First-principles data

At the HSE06 level, PdPtSc2 [#225] shows an electronic density of states near the Fermi level (within about 0.2 eV) of 0.452 states/eV per atom and an average vF of 7.736 10⁵ m/s.

According to PBEsol+SOC, Ru2SiGe3 [P3m1] (on the lattice of Sn2SiGe3) (remark: doubtful: a control may not isolate what it is meant to, or may not be quite as described) has an electronic density of states near the Fermi level (within about 0.2 eV) of 0.620 states/eV per atom.

According to r2SCAN+SOC, GaZn2SrSi [#107] has an electronic density of states near the Fermi level (within about 0.2 eV) of 0.226 states/eV per atom.

According to HSE06, In3Zn2 [#164] has an electronic density of states near the Fermi level (within about 0.2 eV) of 0.385 states/eV per atom.